Computed values

Task: estimate the r²SCAN+SOC result for RbAg₃Te₂ [C2/m].
Answer: valence-band spin splitting Δ_v 0.00 meV, spin-splitting coefficient α_VB 0.00 eV Å, spin splitting of the conduction band 0.00 meV and CB spin-splitting coefficient α 0.00 eV Å

Q: What does r²SCAN+SOC give for RaBe₂N₂ [I4/mcm]?
A: The valence-band spin splitting Δ_v is 0.00 meV, the spin-splitting coefficient α_VB is 0.00 eV Å, the spin splitting of the conduction band is 0.00 meV and the CB spin-splitting coefficient α is 0.00 eV Å.

Q: What does r²SCAN+SOC give for CH₁₀AlFN₂O₆P₂ [Cmcm]?
A: The valence-band spin splitting Δ_v is 0.00 meV, the spin-splitting coefficient α_VB is 0.00 eV Å, the spin splitting of the conduction band is 0.00 meV and the CB spin-splitting coefficient α is 0.00 eV Å.

Task: estimate the r²SCAN+SOC result for CsICl₄ [C2/c].
Answer: valence-band spin splitting Δ_v 0.00 meV, spin-splitting coefficient α_VB 0.00 eV Å, spin splitting of the conduction band 0.00 meV and CB spin-splitting coefficient α 0.00 eV Å

Q: What does r²SCAN+SOC give for C₂H₄N₈O₆ [P-1]?
A: The valence-band spin splitting Δ_v is 0.00 meV, the spin-splitting coefficient α_VB is 0.00 eV Å, the spin splitting of the conduction band is 0.00 meV and the CB spin-splitting coefficient α is 0.00 eV Å.

Task: estimate the r²SCAN+SOC result for rubidium bichromate [C2/c].
Answer: valence-band spin splitting Δ_v 0.00 meV, spin-splitting coefficient α_VB 0.00 eV Å, spin splitting of the conduction band 0.00 meV and CB spin-splitting coefficient α 0.00 eV Å

Q: What does r²SCAN+SOC give for NaPbYF6 [P42nm]?
A: The valence-band spin splitting Δ_v is 0.00 meV, the spin-splitting coefficient α_VB is 0.08 eV Å, the spin splitting of the conduction band is 18 meV and the CB spin-splitting coefficient α is 0.18 eV Å.

Task: estimate the r²SCAN+SOC result for C13H14N4S [Pc].
Answer: valence-band spin splitting Δ_v 5 meV, spin-splitting coefficient α_VB 0.05 eV Å and spin splitting of the conduction band 0.00 meV